vdW-DF3-opt2 gives Al8As3PSb4 (space group C2) (remark: doubtful: it includes the strain energy of another functional's geometry) an alloy formation enthalpy from the I-42d parent compounds Al2AsSb and Al2PSb of 1.461 meV/atom.